Calculated properties

Crystal & Space group & Case & Functional & Remark & Lowest resonance frequency of phonon scattering from scattering phase shifts, sharp and broad resonances alike [THz] \\
\hline
4H-SiC & P63mc & Ta on C's site, 4H polytype, quasi-cubic (k) C site, charge +3, Ta relaxed off the site, like an interstitial beside a vacancy & PBEsol (partly with r2SCAN force constants) + T-matrix & not checked against measurements; the defect's scattering is probably a little low; a charged defect's resonance can depend on the cell's size; from a small supercell, whose images affect the defect strongly & 3.3 \\